Crystal & Symmetry & Case & Theory & Remark & Result \\
\hline
rhombohedral AuBaIrNi & R3m & - & HSE12+SOC & - & N(E) within ~0.2 eV of E$_{F}$ 0.230 states/eV per atom; ⟨v$_{F}$⟩ 7.226 10⁵ m/s \\
monoclinic Al$_{2}$CFe$_{2}$La$_{2}$ & C2/m & under biaxial strain of -0.8% in the (001) plane & LDA & - & N(E) within ~0.2 eV of E$_{F}$ 0.706 states/eV per atom; energy difference ΔE with respect to the unstrained lattice 1.166 meV per atom; mean biaxial stress (tension positive) -1.351 GPa \\
tetragonal ordered Ga$_{0.2}$Al$_{0.8}$N & I4/m & +0.5% [001] uniaxial strain & PBEsol & - & energy difference ΔE with respect to the unstrained lattice 0.201 meV per atom; σ$_{uniaxial}$ (tensile > 0) 1.600 GPa \\
tetragonal ordered Cs$_{0.5}$Rb$_{0.5}$MgBi & P4mm & - & r2SCAN+rVV10 & - & volume per atom 36.8 Å³/atom \\
monoclinic GeSi$_{5}$Ta$_{2}$Ti & C2 & - & LAK & doubtful: it includes the strain energy of another functional's geometry & ΔH$_{f}$ -0.34 eV atom⁻¹ \\
Zn2GeTe4 & I-42m & -1.5% uniaxial strain along [100] & r2SCAN & - & calculated E$_{gap}$ 0.79 eV \\
monoclinic Br$_{2}$I$_{2}$In$_{2}$Pb & C2/m & - & r2SCAN+rVV10 & - & ΔH$_{f}$ -0.91 eV atom⁻¹ \\
tetragonal ordered Sc$_{3}$Cu$_{2}$Al$_{0.5}$In$_{0.5}$ & I4/mmm & - & HSE06 & - & bulk elastic modulus 85 GPa \\
NiCo2SiGe & P-6m2 & at 12 GPa & MS-B86bl & - & N(E) within ~0.2 eV of E$_{F}$ 0.806 states/eV per atom \\
triclinic As$_{7}$P$_{5}$Ru$_{3}$ & P1 & - & PBEsol & - & conduction-band effective mass 0.39 m_0 \\
tetragonal CaCl$_{2}$I$_{2}$Rb$_{2}$ & I4/mmm & - & r2SCAN+D3(BJ) & - & ΔH$_{f}$ -2.32 eV atom⁻¹ \\
tetragonal AsCdLaO & P4/nmm & - & PBEsol & - & volume per atom 19.9 Å³/atom \\
trigonal Hf$_{2}$N$_{3}$Na & P$\bar{3}$m1 & biaxially strained by +1% in the (0001) plane, cell otherwise fixed & HSE06 & - & calculated E$_{gap}$ 3.02 eV \\
tetragonal Ba$_{2}$BrInO$_{3}$ & P4/nmm & biaxially strained by +2% in the (001) plane, cell otherwise fixed & PBEsol & - & lowest ω$_{opt}$(Γ) (< 0 if imaginary) 30.37 cm⁻¹; average ε$_{∞}$ 4.432; directionally averaged long-wavelength refractive index 2.105 \\
cubic Mo$_{6}$NiRu & Pm$\bar{3}$ & - & PBEsol & - & bulk elastic modulus 280 GPa \\
rhombohedral AuCl$_{2}$K & R$\bar{3}$m & - & PBEsol & - & static relative permittivity 3.8 \\
monoclinic ordered AlP$_{0.625}$Sb$_{0.375}$ & Pm & - & PBEsol & - & bulk elastic modulus 71 GPa \\
BaSr3Zn2 & P4mm & +2% uniaxial strain along [001] & HSE06 & - & calculated E$_{gap}$ 0.00 eV \\
tetragonal Cd$_{2}$SeTe$_{2}$Zn & I$\bar{4}$m2 & strained +3.6% in shear between [001] and [100] & PET-OMat-S+D3(BJ) (machine-learned potential) & - & lowest ω$_{opt}$(Γ) (< 0 if imaginary) 36.34 cm⁻¹ \\
monoclinic ordered GeS$_{0.5}$Te$_{0.5}$Se & Cm & - & rev-vdW-DF2 & - & maximum zone-centre vibrational frequency of the computational cell 361.6 cm⁻¹; ΔH$_{mix}$ relative to Ge$_{2}$SSe$_{3}$ (Cm) and Ge$_{2}$STe$_{3}$ (Cm) -2.455 meV per atom \\
orthorhombic AuRbS & Cmcm & - & PBEsol & without LO-TO splitting & highest optical phonon frequency at Γ 330 cm⁻¹ \\
orthorhombic ZnZr$_{3}$ & Pmmn & - & SCAN & - & N(E) within ~0.2 eV of E$_{F}$ 0.937 states/eV per atom \\
rhombohedral C$_{2}$Hf$_{2}$Nb & R$\bar{3}$m & - & r2SCAN-L & - & ΔH$_{f}$ -0.79 eV atom⁻¹ \\
tetragonal ordered Ti$_{4}$FeZn$_{0.5}$Cd$_{0.5}$ & I4/mmm & +1.5% [001] uniaxial strain & HISS & - & calculated E$_{gap}$ 0.00 eV \\